{"formula": "silicon replacing nickel at a Σ5 (210)[001] symmetrical tilt boundary in CsCl-structured NiAl", "case": "5.45 at/nm² of solute", "xc": "PBEsol + Landauer transport", "remark": "the same calculation in r2SCAN missed its lab check on pure metals' clean boundaries; may not be converged", "solute contribution to the specific grain boundary resistance [fΩ m²]": 0.481, "AR [fΩ m²]": 1.26, "mean electron reflectance [%]": 56.4, "Landauer G/A [×10¹⁵ S/m²]": 0.4460}
{"formula": "bcc-Mo Σ19 (116)[1-10] symmetric tilt grain boundary containing W", "case": "replacing Mo, 3.27 solute atoms per nm²", "xc": "LAK + Landauer transport", "remark": "the same calculation in r2SCAN missed its lab check on pure metals' clean boundaries; the solute hardly binds there; the solute's site lies off the boundary plane; may not be converged", "solute contribution to the specific grain boundary resistance [fΩ m²]": 0.013, "AR [fΩ m²]": 0.910, "mean electron reflectance [%]": 52.1, "Landauer G/A [×10¹⁵ S/m²]": 0.5723}
{"formula": "interstitially dissolved sulfur at the asymmetric 70° boundary between (10 -6 -4 1) and (8 -6 -2 -9) facing planes in hcp ruthenium", "case": "76 sites prescreened with a machine-learned potential, this one at rank 11 from the most stable, 0.99 solute atoms per square nanometre", "xc": "PBEsol + Landauer transport", "remark": "the same calculation in r2SCAN missed its lab check on pure metals' clean boundaries", "solute contribution to the specific grain boundary resistance [fΩ m²]": 0.060, "AR [fΩ m²]": 0.822, "mean electron reflection probability for incidence from the (10 -6 -4 1) grain [%]": 53.5, "mean electron reflection probability for incidence from the (8 -6 -2 -9) grain [%]": 59.2, "Landauer G/A [×10¹⁵ S/m²]": 0.6855}
{"formula": "O at the Σ7 (111) twist grain boundary in fcc Cu", "case": "interstitially segregated, 0.86 solute atoms per square nanometre", "xc": "LAK + Landauer transport", "remark": "the same calculation in r2SCAN missed its lab check on pure metals' clean boundaries; the solute changed the boundary's structure; may not be converged", "solute contribution to the specific grain boundary resistance [fΩ m²]": 0.077, "AR [fΩ m²]": 0.182, "mean electron reflectance [%]": 16.8, "Landauer G/A [×10¹⁵ S/m²]": 0.9274}
{"formula": "fcc Rh Σ5 (310)[001] symmetric tilt grain boundary with P segregant", "case": "interstitially segregated, 1.09 solute atoms per square nanometre", "xc": "PBEsol + Landauer transport", "remark": "the same calculation in r2SCAN missed its lab check on pure metals' clean boundaries; may not be converged", "solute contribution to the specific grain boundary resistance [fΩ m²]": -0.029, "AR [fΩ m²]": 0.514, "mean electron reflectance [%]": 54.7, "Landauer G/A [×10¹⁵ S/m²]": 1.064}
{"formula": "sulfur replacing ruthenium at a Σ5 (310)[001] symmetrical tilt boundary in CsCl-structured RuAl", "case": "3.55 at/nm² of solute", "xc": "LAK + Landauer transport", "remark": "the same calculation in r2SCAN missed its lab check on pure metals' clean boundaries; the solute changed the boundary's structure; may not be converged", "solute contribution to the specific grain boundary resistance [fΩ m²]": 0.020, "AR [fΩ m²]": 2.58, "mean electron reflectance [%]": 77.1, "Landauer G/A [×10¹⁵ S/m²]": 0.2982}